Computed values

I4/mcm Cr$_5$B$_3$(112)/P6$_3$/mmc lithium arsenide (0001) stack
functional: r²SCAN+rVV10 with HSE06 band edges
remark: this method failed a lab check: a barrier's change between two metals on one substrate
electron barrier height: -0.257 eV
hole barrier height: 1.34 eV

Pbam Ru$_5$Si$_3$(110)/P$\bar{3}$m1 magnesium iodide (0001) stack
functional: r²SCAN+rVV10 with HSE06 band edges
remark: this method failed a lab check: a barrier's change between two metals on one substrate
electron barrier height: 0.992 eV
hole barrier height: 3.15 eV

interface between Rh$_2$Si and zinc selenide (110)
functional: r²SCAN with HSE06 band edges
remark: this method failed a lab check: a barrier's change between two contacts on one III–V crystal; this method failed a lab check: a barrier's change between two nitrides or other such compounds on Si or Ge
electron barrier height: 0.808 eV
hole barrier height: 1.48 eV

Fm$\bar{3}$m copper(100)/P4$_2$/nmc hafnium oxide (001) stack
functional: r²SCAN+rVV10 with HSE06 band edges
remark: this method failed a lab check: a barrier's change between two metals on one substrate
electron barrier height: 1.55 eV
hole barrier height: 4.76 eV

P4/mmm FePd(001) on Pm-3m SrTiO3(100)
functional: r²SCAN+rVV10 with HSE06 band edges
remark: this method failed a lab check: a barrier's change between two metals on one substrate
electron barrier height: 0.735 eV
hole barrier height: 2.60 eV

I4/mcm Cr$_5$B$_3$(101)/P$\bar{4}$m2 AlGaAs$_2$(001) [zincblende (100)] stack, lattice match 4
functional: r²SCAN+rVV10 with HSE06 band edges
remark: this method failed a lab check: a barrier's change between two metals on one substrate
electron barrier height: 0.707 eV
hole barrier height: 1.04 eV

Pbcn V2C(010) on P-3m1 CaCd2As2(0001)
functional: r²SCAN+rVV10 with HSE06 band edges
remark: this method failed a lab check: a barrier's change between two metals on one substrate
electron barrier height: 0.166 eV
hole barrier height: 0.739 eV

Cmcm ZrSi(010) on F-43m ZnS(100)
functional: r²SCAN+rVV10 with HSE06 band edges
remark: this method failed a lab check: a barrier's change between two metals on one substrate
electron barrier height: 1.97 eV
hole barrier height: 1.43 eV

Pm$\bar{3}$m ScPt(110)/I$\bar{4}$3m lithium orthoniobate (110) stack
functional: r²SCAN+rVV10 with HSE06 band edges
remark: this method failed a lab check: a barrier's change between two metals on one substrate
electron barrier height: 1.27 eV
hole barrier height: 4.22 eV

Fm$\bar{3}$m platinum(110)/Pm$\bar{3}$m thallium chloride (110) stack, lattice match 2
functional: r²SCAN+rVV10 with HSE06 band edges
remark: this method failed a lab check: a barrier's change between two metals on one substrate
electron barrier height: 0.824 eV
hole barrier height: 1.44 eV

Al$_{0.8}$Sc$_{0.2}$O$_{1.5}$/4H-SiC insulator-semiconductor interface
functional: r²SCAN with hybrid band edges
remark: a learned potential made the glass; this method failed a lab check: barrier for electrons
barrier height for electrons going from 4H-SiC to Al$_{0.8}$Sc$_{0.2}$O$_{1.5}$: 1.22 eV

Fm-3m Cu(110) on Pnma MoO3(100)
functional: r²SCAN+rVV10 with HSE06 band edges
remark: this method failed a lab check: a barrier's change between two metals on one substrate
electron barrier height: 0.265 eV
hole barrier height: 2.94 eV

interface between Hf$_3$Si$_2$ and cadmium selenide (10$\bar{1}$0)
functional: r²SCAN with HSE06 band edges
remark: this method failed a lab check: a barrier's change between two contacts on one III–V crystal; this method failed a lab check: a barrier's change between two nitrides or other such compounds on Si or Ge
electron barrier height: -0.0785 eV
hole barrier height: 1.49 eV

lithium tantalate (10$\bar{1}$0)/nickel(001) interface
functional: r²SCAN+rVV10 with HSE06 band edges
electron barrier height: 1.61 eV

P2$_1$3 rhodium silicide (100)/P4$_2$/mnm zinc fluoride (100) stack
functional: r²SCAN+rVV10 with HSE06 band edges
remark: this method failed a lab check: a barrier's change between two metals on one substrate
electron barrier height: 1.61 eV
hole barrier height: 4.54 eV

yttrium oxide (110)/ruthenium aluminide (110) interface
functional: r²SCAN+rVV10 with HSE06 band edges
electron barrier height: 2.40 eV

1L palladium diselenide/palladium ditelluride interface
functional: r²SCAN+rVV10 with HSE06 band edges
remark: this method failed a lab check: a barrier's change between two contacts, against spectra
electron barrier height: 1.00 eV
hole barrier height: 1.24 eV

P4$_2$/mnm iridium oxide (101)/P4$_2$/mnm zinc antimonate (101) stack, lattice match 2
functional: r²SCAN+rVV10 with HSE06 band edges
remark: this method failed a lab check: a barrier's change between two metals on one substrate
electron barrier height: -0.0253 eV
hole barrier height: 2.84 eV

P42/mnm TaO2(100) on I-42d CuAlTe2(110)
functional: r²SCAN+rVV10 with HSE06 band edges
remark: this method failed a lab check: a barrier's change between two metals on one substrate
electron barrier height: 1.45 eV
hole barrier height: 0.656 eV

C2/m Nb$_2$Se(100)/I$\bar{4}$2m Cu$_2$CdSnTe$_4$(101) stack
functional: r²SCAN+rVV10 with HSE06 band edges
remark: this method failed a lab check: a barrier's change between two metals on one substrate
electron barrier height: 0.173 eV
hole barrier height: 0.339 eV

Fm$\bar{3}$m aluminum(100)/F$\bar{4}$3m gallium antimonide (100) stack, lattice match 2
functional: r²SCAN+rVV10 with HSE06 band edges
remark: this method failed a lab check: a barrier's change between two metals on one substrate
electron barrier height: 0.589 eV
hole barrier height: 0.0253 eV
measured: Al on GaSb: Schottky barrier for electrons 0.6 eV (300 K, n-type; average where reported values spread)

P4$_2$/mnm tantalum dioxide (100)/F$\bar{4}$3m zinc sulfide (111)A stack, lattice match 2
functional: r²SCAN+rVV10 with HSE06 band edges
remark: this method failed a lab check: a barrier's change between two metals on one substrate
electron barrier height: 0.940 eV
hole barrier height: 2.46 eV

P6$_3$/mmc carbon(0001)/P$\bar{3}$m1 tin disulfide (0001) stack
functional: r²SCAN+rVV10 with HSE06 band edges
remark: this method failed a lab check: a barrier's change between two metals on one substrate
electron barrier height: 0.257 eV
hole barrier height: 2.03 eV

Pmmn Ag$_3$Sn(100)/R$\bar{3}$c indium fluoride (01$\bar{1}$2) stack
functional: r²SCAN+rVV10 with HSE06 band edges
remark: this method failed a lab check: a barrier's change between two metals on one substrate
electron barrier height: 0.994 eV
hole barrier height: 5.44 eV